chalcopyrite GaAgS₂ (I4̄2d); r2SCANh; net magnetic moment: 0.0 μB per atom
Rh4AgIn5 (R-3m); r2SCAN; net magnetic moment: 0.0 μB per atom
orthorhombic ZnTi₆Mg₂ (Fmmm); r2SCAN+rVV10; net magnetic moment: 0.0 μB per atom
orthorhombic NiVB₃ (Cmcm); r2SCAN (remark: the magnetic order is undecided); net magnetic moment: 0.0 μB per atom
Ti6Be2C7 (R-3m); r2SCAN; net magnetic moment: 0.0 μB per atom
rhombohedral NaCs₂Sb (R3m); r2SCAN+rVV10; net magnetic moment: 0.0 μB per atom
AlTeBr (Pnnm); r2SCAN+rVV10; net magnetic moment: 0.0 μB per atom
TlPF6 (C2/c); r2SCAN+rVV10; net magnetic moment: 0.0 μB per atom
tetragonal TcAgO₄ (I4₁/amd); r2SCAN+rVV10; net magnetic moment: 0.0 μB per atom
Mg2TiO3 (R-3m); r2SCAN; net magnetic moment: 0.0 μB per atom
cubic perovskite TiCaO₃; r2SCAN; net magnetic moment: 0.0 μB per atom
Ho2CuGe3 (P3m1); r2SCAN (remark: 4f moments left out); net magnetic moment: 0.0 μB per atom
cubic Gd₃PSe₃ (Pm3̄m); r2SCAN; net magnetic moment: 0.0 μB per atom
monoclinic AuSr₂O₃ (C2/m); r2SCAN+rVV10; net magnetic moment: 0.0 μB per atom
orthorhombic ordered ScGe₀.₅Si₀.₅ (Amm2); r2SCAN+rVV10; net magnetic moment: 0.0 μB per atom
rhombohedral NiZnO₃ (R3̄); r2SCAN+U; net magnetic moment: 0.0 μB per atom
hexagonal Os₆RuW (P6̄m2); r2SCAN; net magnetic moment: 0.0 μB per atom
monoclinic CaSr₃B₈O₁₆ (P2); r2SCAN; net magnetic moment: 0.0 μB per atom
trigonal Ga₉Cu₃₇Si₆ (P3); r2SCAN; net magnetic moment: 0.0 μB per atom
wurtzite LiF; r2SCANh; net magnetic moment: 0.0 μB per atom
cubic CuSc₃O (Pm3̄m); PBEsol; net magnetic moment: 0.0 μB per atom
monoclinic K₄Ge₄TaNb₃O₂₀ (P2₁); r2SCAN; net magnetic moment: 0.0 μB per atom
Mg2Cr2VO2(PO4)3 (P1); r2SCAN+U (remark: the magnetic order is undecided); net magnetic moment: 0.0 μB per atom
rhombohedral TiZrSc₂N₄ (R3̄m); r2SCAN; net magnetic moment: 0.0 μB per atom
trigonal TcCuO₄ (P3₁21); r2SCAN+U; net magnetic moment: 0.0 μB per atom
hexagonal SmKO₂ (P6₃/mmc); r2SCAN+rVV10 (remark: 4f moments left out); net magnetic moment: 0.0 μB per atom
orthorhombic NiWLi₂Cs₄As₄ (I222); r2SCAN+rVV10; net magnetic moment: 0.0 μB per atom
rhombohedral Fe₇Si₃ (R3̄m); r2SCAN; net magnetic moment: 0.0 μB per atom
orthorhombic Cs₂GeCl₄ (Cmcm); r2SCAN+rVV10; net magnetic moment: 0.0 μB per atom
tetragonal In₄LaRbI₈ (I4̄); r2SCAN+rVV10; net magnetic moment: 0.0 μB per atom
tetragonal NbEuNaKO₅ (P4/nmm); r2SCAN (remark: the magnetic order is undecided); net magnetic moment: 0.7 μB per atom
trigonal Ta₃Ti₃C₄N₂ (P3̄m1); r2SCAN; net magnetic moment: 0.0 μB per atom